[PBE] LaPbAlTiO6 [F-43m], +2% axial strain in the [001] direction: computed Eg^dir = 2.694 eV
[PBE0] rock salt CaTe: computed Eg^dir = 4.506 eV
[HSE06] SnO2 [P42/nmc]: computed Eg^dir = 2.830 eV; vs experiment: SnO2 (P42/mnm): band gap 3.5 eV (n-type electrode)
[HSEsol] Sn3ZrSe8 [P-3m1]: computed Eg^dir = 1.326 eV
[HSE06@PBE] Ga3P2As [P3m1]: computed Eg^dir = 2.105 eV
[HSE06@PBE] Ba2ZrGeO6 [I4/mmm], on the lattice of Ba2ZrPbO6: computed Eg^dir = 4.161 eV
[PBEsol] tetragonal CaTiO3 [I4/mcm], +0.75% axial strain in the [100] direction: computed Eg^dir = 2.312 eV; vs experiment: unstrained CaTiO3 (orthorhombic perovskite, Pnma): smallest direct gap 3.5 eV (Gamma-Gamma, approximate)
[PBE] WS2, free-standing 2D crystal: computed Eg^dir = 1.877 eV